Computed values

Calculations on substitutional Rh at a site 4.4 Å below the Mo(110) surface with BEEF-vdW on rescaled rev-vdW-DF2 geometries (remark: the same calculation in rev-vdW-DF2 missed its lab check on pure metals) yield a substitutional energy of Rh at the Mo site (μ_Rh and μ_Mo from the pure solids) of 0.54 eV. With RPBE on rescaled rev-vdW-DF2 geometries, we obtain for nitrogen replacing one silicon atom 0.5 Å beneath the C54-phase TiSi2(131) surface terminated by silicon and titanium (axes a < b < c) (remark: the same calculation in rev-vdW-DF2 missed its lab check on pure metals; metastable, as a structure with a displaced host atom lies lower) a ΔE_sub (N from NH3(g) − 3/2 H2(g), Si to Si(s)) of 1.50 eV and a seg. energy (ref. like site at depth 4.6 Å, negative favors this site) of -1.48 eV. Calculations on Al in place of one Ti atom 1.1 Å below the Si/Ti-terminated Ti5Si3(0001) surface with BEEF-vdW on rescaled rev-vdW-DF2 geometries (remark: the same calculation in rev-vdW-DF2 missed its lab check on pure metals) yield a substitutional energy of Al at the Ti site (μ_Al and μ_Ti from the pure solids) of 1.06 eV. With r2SCAN+rVV10 on rescaled rev-vdW-DF2 geometries, we obtain for substitutional In on one Al site 4.0 Å below the Al-terminated Al3Ta(110) surface (remark: the same calculation in rev-vdW-DF2 missed its lab check on pure metals) a ΔE_sub (In from InH3(g) − 3/2 H2(g), Al to Al(s)) of -0.81 eV. With PBEsol on r2SCAN geometries, we obtain for Na on Ta's site in amorphous Ta50Si20N30 (mean over sites) (remark: not checked against measurements; a learned potential made the glass) a substitution energy relative to bulk Na and bulk Ta of 2.00 eV. Calculations on Ta in place of one Rh atom 4.0 Å below the Rh(110) surface with RPBE on rescaled rev-vdW-DF2 geometries (remark: the same calculation in rev-vdW-DF2 missed its lab check on pure metals) yield a substitutional energy of Ta at the Rh site (μ_Ta and μ_Rh from the pure solids) of -2.22 eV and a seg. energy (ref. like site at depth 5.2 Å, negative favors this site) of -0.11 eV. With BEEF-vdW on rescaled rev-vdW-DF2 geometries, we obtain for Al/Ni-terminated NiAl(110) with one outermost Al atom replaced by Ga (remark: the same calculation in rev-vdW-DF2 missed its lab check on pure metals) a ΔE_sub (Ga from GaH3(g) − 3/2 H2(g), Al to Al(s)) of -1.21 eV and a seg. energy (ref. like site at depth 4.2 Å, negative favors this site) of -0.47 eV. With BEEF-vdW on rescaled rev-vdW-DF2 geometries, we obtain for Nb substituting for one Si atom in the outermost atomic layer of Si-terminated NiSi2(111) (Nb relaxes off the site) (remark: the same calculation in rev-vdW-DF2 missed its lab check on pure metals) a substitutional energy of Nb at the Si site (μ_Nb and μ_Si from the pure solids) of 0.24 eV and a seg. energy (ref. like site at depth 4.6 Å, negative favors this site) of -0.41 eV.